DFT results

Compound & Space group & Case & Method & Remark & Result \\
\hline
acetylacetone (enol) adsorbed on Si(111), with one F on each top Si atom & - & undissociated, 0.87 molecules/nm² & r2SCAN+rVV10 & an idealized termination & min. nonbonded d(H···F), H in adsorbate, F in surface 2.27 angstrom \\
the reaction 5/2 ZrBr4(g) + Si2Cl6(g) + 5 H2(g) → ZrSi2(s) + 3/2 ZrCl4(g) + 10 HBr(g) & - & - & rev-vdW-DF2 & this method missed its lab check, putting depositions too far uphill & ZPE-uncorrected reaction energy (electronic energies only) 7.90 eV; reaction free energy at 200 °C with each gas at 1 bar 5.63 eV; reaction free energy at 300 °C with each gas at 1 bar 5.19 eV; reaction free energy at 400 °C with each gas at 1 bar 4.77 eV \\
t-Hf$_{0.25}$Zr$_{0.75}$O$_2$:Ca (P42/nmc) with 6.25% Ca on the cation sublattice and 3.12% charge-compensating V_O on the O sublattice & - & no applied stress, one SQS realization with cell contents Zr$_{23}$Hf$_7$Ca$_2$O$_{62}$ & r2SCAN+rVV10 & the tetragonal cell is distorted, and is tetragonal only on average & Q$_{Bader}$(Ca), mean 1.60 e; Q$_{Bader}$(Zr), mean 2.69 e; Q$_{Bader}$(Hf), mean 2.72 e; Q$_{Bader}$(O), mean -1.36 e \\
isolated Ni adatom at the B-type step (triangular microfacet) on Al(111) & - & - & transition-state theory on RPBE with r2SCAN+rVV10's prefactor & the same calculation in r2SCAN+rVV10 missed its lab check on barriers; the adatom is metastable, as it's lower once it enters or rearranges the surface & hopping rate per path along the step edge, at its foot, at 25 °C 35000 s⁻¹; hopping rate per path along the step edge, at its foot, at 100 °C 1.4e+06 s⁻¹; hopping rate per path along the step edge, at its foot, at 250 °C 1e+08 s⁻¹; hopping rate per path along the step edge, at its foot, at 400 °C 1.1e+09 s⁻¹ \\
monoclinic HfO$_2$ & P2$_1$/c & W$_{i}$ defect, lowest-energy configuration for each charge state & DD-r2SCAN & the spin is unsure; not checked against measurements & defect relaxation volume for q = 0 13.7 Å³; formation energy sensitivity to equibiaxial tensile strain in the (001) plane for the defect with charge 0, ∂E$_{form}$/∂ε -233 meV/%; ∂E$_{form}$/∂ε for [100] uniaxial loading with free lateral relaxation, tensile strain positive, charge 0 -129 meV/% \\
the reaction SiH3Cl* → SiH3* + Cl* on Si-terminated CoSi2(111) precovered with 9.9 Cl per nm² & - & 1.12 nm² cell & r2SCAN+rVV10//rev-vdW-DF2 & the same calculation in rev-vdW-DF2 missed its lab check on clean surfaces' barriers; the surface itself rearranges; the layer has a lower arrangement that the search missed; the saddle has no imaginary mode on a rigid slab; the layer rearranges into a higher form than its reference, and a lower one may exist; may include a further rebuilding of the surface; DFT didn't follow the whole path & intrinsic activation energy of the surface step, from the adsorbed reactant 3.31 eV \\
amorphous Ga-Zn oxide (Ga:Zn = 2:1) & - & Zn atom (bonded to 4 O; 3.18 Å from the defect) at an O vacancy holding one H (charge +1; as H on metal; the missing O was bonded to 2 Ga and 1 Zn; nearest metals Ga at 2.1 Å, Zn at 2.4 Å, Ga at 2.5 Å, Ga at 2.6 Å and Zn at 3.2 Å) & LAK on r2SCAN geometries & such values missed their lab check; a learned potential made the glass & nuclear quadrupole coupling constant C_Q of ⁶⁷Zn -15.5 MHz \\
[Cr(C$_3$H$_3$O$_4$)(H$_2$O)$_4$]²⁺(aq) & - & octahedral, quartet, ligand bound by 2 carboxyl O, protonated at carboxyl O; ligand, in any protonation state: malonate & ωB97M-V/SMD//B3LYP-D4 with no outer waters & - & smallest Cr–O_carboxyl WBI 0.38; largest Wiberg bond index between Cr and a carboxyl O of the ligand 0.52; lowest Cr–H2O bond order (Wiberg) 0.31; Cr–H₂O Wiberg bond order (highest value) 0.35 \\
Si$_3$N$_4$/Al$_{0.25}$Ga$_{0.75}$N (polar faces) & - & Al atom (bonded to 4 N at 1.89 to 1.91 Å; 3.3 Å from the defect's centre; 3.3 Å into the Al0.25Ga0.75N from the interface at the metal face (0001) of Al0.25Ga0.75N) at interstitial H (charge +1; 1.4 Å into the Al0.25Ga0.75N from the interface at the metal face (0001) of Al0.25Ga0.75N) in a stack & HSE06 ΔSCF & atoms' shifts narrowly missed their lab check; one small model of the interface; the frozen core made Al's shifts 12% off in test molecules & Al 2p core-level shift relative to the mean binding energy inside defect-free Al$_{0.25}$Ga$_{0.75}$N 0.36 eV \\
amorphous 3:1:1 indium-gallium-zinc oxide & - & O atom (neighbours Ga at 1.87 Å (which has 4 O), In at 2.04 Å (5 O), In at 2.04 Å (4 O); 2.4 Å from the defect) at an O vacancy holding one H (charge +1; as H on metal; the missing O was bonded to 4 In; nearest metals In at 2.1 Å, In at 2.3 Å, In at 2.3 Å, In at 2.5 Å and In at 3.1 Å) & r2SCAN ΔSCF & not checked against measurements; a learned potential made the glass; without the cell's charged background, about 0.2 eV higher per unit of positive charge & O 1s binding energy relative to the average for oxygen in the defect-free film 0.37 eV \\
reaction Si3H8* → SiH3SiH2* + SiH3* on Si-terminated IrSi(011) (axes b < a < c) precovered with 2.5 CH2CHCH2 per nm² & - & periodic surface cell of 1.57 square nanometres & optB88-vdW//rev-vdW-DF2 & the same calculation in rev-vdW-DF2 missed its lab check on clean surfaces' barriers; it may split as it lands; the layer rearranges into a higher form than its reference, and a lower one may exist; the path may rise further; only an estimate, as no saddle converged; further bonds break past the saddle & intrinsic activation energy of the surface step, from the adsorbed reactant 1.08 eV \\
a-GaZnO (Ga:Zn = 1:1) & - & 10 O atoms (those within 4 Å of the defect) at an O vacancy (charge +2; the missing O was bonded to 2 Ga and 1 Zn; nearest metals Ga at 1.7 Å, Ga at 2.0 Å, Zn at 2.3 Å, Ga at 2.6 Å and Ga at 2.7 Å) & r²SCAN & not checked against measurements; a learned potential made the glass; without the cell's charged background, about 0.2 eV higher per unit of positive charge & average O 1s XPS binding-energy shift (initial-state approximation, referenced to the same atoms without the defect) 0.34 eV \\
α-cristobalite SiO2(101) with 4.9 single silanols per nm² & - & etch step (*CH2)SiF(CH3)2 + H2O(g) → *CH3 + SiF(CH3)2(OH)(g) (H2O breaking the last Si-C back bond), 1.63 nm² cell & transition-state theory on RPBE//r2SCAN+rVV10 & r2SCAN+rVV10 missed its lab check on barriers & common logarithm of the rate in s⁻¹ per empty site for crossing the barrier from the gas at 1 Torr and 25 °C -30.2; common logarithm of the rate in s⁻¹ per empty site for crossing the barrier from the gas at 1 Torr and 250 °C -16.2; common logarithm of the rate in s⁻¹ per empty site for crossing the barrier from the gas at 1 Torr and 600 °C -8.6; log10 of the rate constant in s⁻¹ for reaction from the adsorbed state at 25 °C -23.4; log10 of the rate constant in s⁻¹ for reaction from the adsorbed state at 250 °C -7.8 \\
CoF2(110) & - & reaction Co* + 2 F* + HCl(g) → Co vacancy + CoFCl(g) + HF(g) at a top Co atom (originally bonded to 5 F), 1.25 nm² cell & rev-vdW-DF2//r2SCAN+rVV10 & r2SCAN+rVV10 missed its lab check on which materials etch; its electronic state is in doubt & overall reaction energy per atom removed 2.81 eV \\
zinc-blende InP & F$\bar{4}$3m & Ta$_{In}$ defect, spin state with total moment 0 μB for defect charge +2 and 1 μB for defect charge +1 & HSE06 + one-dimensional multiphonon theory & other routes probably dominate; such values missed their lab check badly, and real capture can be far faster & σ$_p$ (direct multiphonon, 300 K, q = +1) 1.9e-22 cm²; σ$_p$ (direct multiphonon, 150 K, q = +1) 7.3e-24 cm²; σ$_p$ (direct multiphonon, 450 K, q = +1) 1.4e-21 cm²; C$_p$ (300 K, direct multiphonon capture, defect charge q = +1 before capture) 2.8e-15 cm³/s; E$_a$ of the hole-capture cross-section σ$_p$(T) around 300 K (initial charge state q = +1) 0.13 eV \\
bare W(110) following nitrogen adsorption, 1.2 × 10¹⁴ cm⁻² N added & - & in-plane supercell area: 0.85 nm2 & r2SCAN+rVV10 & - & ⟨q$_{Bader}$⟩ before modification, surface W sites taking up 1 added N -0.07 e; mean net atomic charge (Bader) after modification, surface W with 1 added N neighbours 0.37 e; ⟨d(W–W)⟩ of the intact back bonds before modification for surface W bonded to 1 of the added N atoms 2.717 angstrom; average length of the unbroken W–W back bonds after surface modification, for surface W atoms with 1 added N attached 2.747 angstrom \\
amorphous-phase Zr$_2$Al$_2$O$_7$ & - & one Ne atom, at one cell's bottleneck, in a ring of 4 Al, 1 Zr and 5 O atoms, centred 0.91 Å from the nearest atom of the undisturbed glass, closest contact Ne to O 2.24 Å & rev-vdW-DF2 on r2SCAN+rVV10 geometries & not checked against measurements; a learned potential made the glass; bonds of the glass change & gas permeation barrier, taken as the maximum insertion energy along the easiest path through the glass with respect to the free gas 3.38 eV; bottleneck energy of the easiest diffusion path through the glass, relative to the most stable site 3.06 eV \\
reaction Hf(CH3O)(MeCp)2(CH3)* → Hf(MeCp)2(CH3)* + CH3O* on Si-terminated HfSi(210) (axes b < c < a) & - & - & rev-vdW-DF2 & DFT didn't follow the whole path & d$_{TS}$(Hf-O), breaking bond 3.04 angstrom; abs(ν$_{imag}$) at the TS, rigid slab 50 cm^-1; net adsorbate charge at the transition state from Bader analysis -0.29 e; zero-point energy correction to the forward activation energy -0.02 eV \\
dissociation of adsorbed Al(C$_2$H$_5$)F$_2$ into Al(C$_2$H$_5$)F* and F* on Al-terminated NiAl(100) & - & - & rev-vdW-DF2 & this method puts whole depositions too far uphill & ΔE$_r$ (each adsorbed species calculated separately) 0.09 eV \\
amorphous 10:1:1 indium-gallium-zinc oxide & - & O atom (bonded to 2 In and 2 Zn; 2.26 Å from the defect) at an O vacancy (charge +2; the missing O was bonded to 3 In and 1 Zn; nearest metals In at 2.0 Å, Zn at 2.2 Å, In at 2.2 Å, In at 2.9 Å and Zn at 3.1 Å) & r²SCAN & not checked against measurements; a learned potential made the glass; includes a lasting rearrangement of the glass; without the cell's charged background, about 0.2 eV higher per unit of positive charge; with the core hole its sign may differ & initial-state O 1s core-level shift (CLS) from the mean O binding energy in the defect-free film 0.48 eV; initial-state chemical shift of the O 1s XPS binding energy from the same atom's defect-free value 0.30 eV \\
atomic H adsorbed on Ru(0001) precovered with 1.9 cod per nm² & - & 1.59 nm² cell, cod: 1,5-cyclooctadiene & rev-vdW-DF2 & - & d(H_ads–Ru_surf), shortest 1.90 angstrom \\
amorphous In-Ga oxide (In:Ga = 3:1) & - & O atom (bonded to 2 In and 1 Ga; 2.58 Å from the defect) at interstitial H (charge -1; as H on metal; nearest metals Ga at 1.7 Å, In at 2.3 Å, Ga at 2.9 Å, Ga at 3.2 Å and In at 3.3 Å) & LAK on r2SCAN geometries & such values missed their lab check; a learned potential made the glass; usually not the lowest form at this charge & C_Q(¹⁷O) 5.73 MHz \\
near-interface Si_C defect in Al$_2$O$_3$/4H-SiC(0001) & - & 1-O, 3-Si bonded site 0.5 Å into 4H-SiC from interface 2, C face (000$\bar{1}$) against Al$_2$O$_3$ & HISS & one site in one model; shallow levels aren't counted; involves a charge that breaks a bond of the interface's own & lowest-formation-energy charge state with the Fermi level at the valence band edge of 4H-SiC 2 e; stable charge state for E$_F$ at the 4H-SiC conduction band minimum -2 e \\
cubic GaAs & - & C$_{As}$–V$_{As}$ pair, charge -1, spin 1/2, about C1 symmetry, nucleus: Ga with 3 As at 2.50 to 2.65 Å and 1 Ga at 2.84 Å, 3.51 Å from the atom with the most spin & r2SCAN on HSE06 geometries & this charge is never the stable one & net spin within the atom's Voronoi cell 0.040 electrons \\
H-covered Ge(110) & - & reaction Cl(g) + H* → HCl(g) (abstraction by a radical) at a surface Ge atom, 1.36 nm² cell & rev-vdW-DF2//r2SCAN+rVV10 & r2SCAN+rVV10 missed its lab check on barriers; no saddle was found & overall energy barrier including desorption (largest rise from any state to a later one) 0.22 eV \\
Al_4 adsorbed on pristine rutile TiO$_2$(110) & - & lowest-lying isomer found, unreacted with the support & rev-vdW-DF2 & the same calculation in r2SCAN+rVV10 missed its lab check; an atom lies within the surface; the lowest form lies wholly beneath the top layer; the intact adatom is only metastable; the program warned about an electronic state; depends on the slab's thickness & cluster binding energy per atom vs. separated adatoms on the surface (positive = bound) -0.46 eV; dissociation energy for loss of one atom as an isolated adatom -0.70 eV \\
the gas-phase ligand exchange IrHF5 + SiH4 → IrH2F4 + SiH3F & - & - & ωB97X-D3(BJ) & a species has a lower, rearranged form & 298 K reaction entropy at 1 bar 16.1 J/(mol K); zero-point energy correction to the reaction enthalpy 4.2 kJ mol⁻¹ \\
3C-SiC & F$\bar{4}$3m & In$_{C}$ defect, q = +1, spin state 2S = 2 & GGA-PBEsol & rough, as its electronic state depends on the k-points & smallest eigenvalue of the on-site force-constant matrix of In 14.2 eV/Å²; middle eigenvalue of the on-site force-constant matrix of In 14.2 eV/Å²; on-site IFC of In (stiffest axis) 21.0 eV/Å² \\
NH$_2$/H-terminated AlN(10$\bar{1}$0) (one NH$_2$ per surface Al, one H per surface N) & - & reaction N-H* + Ti(OiPr)4 → N-Ti(OiPr)3* + iPrOH (first ligand exchange), computational cell spanning 0.93 nm^2 & RPBE//r2SCAN+rVV10 & not checked against measurements & reactant adsorption energy (negative if bound) 0.59 eV; E$_{rxn}$ (non-interacting reactants to non-interacting products) 1.53 eV; E$_{rxn}$ at the preferred site among those considered (non-interacting reactants to non-interacting products) 1.57 eV; ΔE (separated reactants → adsorbed products, before desorption) 2.47 eV; desorption energy E$_{des}$ of the gaseous product -0.94 eV \\
ordered Hf$_{0.5}$Zr$_{0.5}$O$_2$ & Pc & Ga$_{Hf}$–V$_{O}$ pair, polar orthorhombic phase, Hf and Zr in alternate (001) planes, charge -2, spin 1/2, on the O site with 2 Hf and 1 Zr at a mean 2.11 Å, about C1 symmetry, nucleus: Zr with 7 O at 2.05 to 2.30 Å, with the most spin & PBEsol on HSE06 geometries & hardly checked against measurements for such a metal; the orbital term is left out, and may be large; the isotropic part lacks core polarization & anisotropic component (A∥ − A$_{iso}$)/2 of the ⁹¹Zr hyperfine tensor -11.8 MHz \\
t-Hf$_{0.5}$Zr$_{0.5}$O$_2$:Ba (P42/nmc) with 3.12% Ba on the cation sublattice and 1.56% charge-compensating V_O on the O sublattice & - & ε$_{xx}$ = ε$_{yy}$ = +3% referred to the polar phase's (001) plane, this phase's own lowest-energy orientation, one SQS realization, Zr$_{16}$Hf$_{15}$BaO$_{63}$ & LDA & the same calculation in r2SCAN+rVV10 missed its lab check; the tetragonal cell is distorted, and is tetragonal only on average & energy relative to the polar o-phase (Pca2_1) film 49.7 meV per formula unit \\
MgAl2O4 spinel & Fd-3m & P on O's site & r2SCAN with HSE06 band edges & the host's gap may be too narrow; this method missed its lab check & ε(+1/0) − E$_v$ 3.37 eV; E$_c$ − ε(+1/0) 3.81 eV; ε(0/-1) − E$_v$ 4.13 eV; E$_c$ − ε(0/-1) 3.06 eV \\